{"compound": "Li₄Ni₃Fe(PO₄)₄", "space_group": "Pm", "system": "start: r²SCAN+U", "method": "spin-polarised G0W0 from r2SCAN+U (with r2SCAN+U's spin-orbit coupling added)", "lowest unoccupied d level relative to the conduction band minimum from G₀W₀ on top of r²SCAN+U including spin-orbit coupling [eV]": 0.00}